Calculated properties

monoclinic Mn₂Pd₃Ag₅Au intermetallic (Cm) by PET-OMat-S (machine-learned potential) → cell volume per atom 16.5 Å³ per atom
Co5RuGe2Si (Amm2) by HSE06 (remark: doubtful: it relaxed to a cell whose proportions differ from the given one's by over 8%) → cell volume per atom 12.8 Å³ per atom
Ta2Pt2SiGe (Pmn21) by r2SCAN → cell volume per atom 15.5 Å³ per atom
Ni4Al (I4/m) by EAM (force field) → cell volume per atom 11.0 Å³ per atom
Hf2TaSe6 (R-3) by r2SCAN+D3(BJ) → cell volume per atom 23.9 Å³ per atom
PtAl4Ga (P4/mmm) by PBEsol → cell volume per atom 17.6 Å³ per atom
CrMn2Ni (P4/mmm) by MEAM (force field) → cell volume per atom 12.0 Å³ per atom
monoclinic strontium antimonide SrSb₂ (P2₁/m) by r2SCAN → cell volume per atom 32.6 Å³ per atom
Cu4MnSe4 (I-42m) by PBEsol → cell volume per atom 18.6 Å³ per atom
orthorhombic MgHg₃STe₃ (Amm2) by r2SCAN → cell volume per atom 32.7 Å³ per atom
monoclinic cadmium mercury zinc selenide CdHgZn₆Se₈ (Cm) by Stillinger-Weber (force field) → cell volume per atom 24.0 Å³ per atom
Zr2InAl (P4/mmm) by PBEsol → cell volume per atom 20.0 Å³ per atom